When hexagonal Hf₆CoTe₂ (space group P-62m, No. 189) is calculated with HSE, the DOS near EF (about ±0.2 eV) is 0.411 states/eV per atom. When Ca2Pd2GaSn3 (space group Cm) is calculated with PET-OMat-S (machine-learned potential), the V/N is 22.7 Å3/atom. We ran r²SCAN on Pt10NiPd (space group P2/m) (remark: doubtful) and found that its V/N is 15.2 Å3/atom. When ferroelectric thiourea (CH₄N₂S) is calculated with HSE06+D3, the computed energy gap is 4.59 eV. When trigonal HfMoSi₃C₅ (space group P3m1, No. 156) is calculated with GGA-PBEsol (remark: doubtful: the average over energy may be far from the value at the Fermi level itself, and can even change the other way), the DOS near EF (about ±0.2 eV) is 0.373 states/eV per atom. When monoclinic CaCd₂S₃ (space group C2/m, No. 12) (at the lattice parameters of CaMg₂S₃) is calculated with PET-OMat-S (machine-learned potential), the GH is 39.06 GPa, the Young's modulus (Voigt–Reuss–Hill average) is 103.6 GPa, the Voigt-Reuss-Hill Poisson ratio ν_VRH is 0.326, the longitudinal acoustic velocity (polycrystalline average) is 5.450 km s⁻¹, the polycrystalline shear wave velocity is 2.771 km s⁻¹ and the Debye temperature from elastic wave velocities is 342.6 K. When cubic Nb₈Ta₃AlMo₄ (space group Pm-3m, No. 221) is calculated with BEEF-vdW, the reflectance at 589 nm is 59.42 %, the refractive index n (λ = 589 nm) is 3.130, the extinction coefficient k at 589 nm is 3.714, the refractive index n (λ = 193 nm) is 0.869 and the extinction coefficient k at 193 nm is 2.671. When trigonal HfMoSe₃Te (space group P3m1, No. 156) is calculated with r2SCAN+rVV10, the V/N is 24.0 Å3/atom.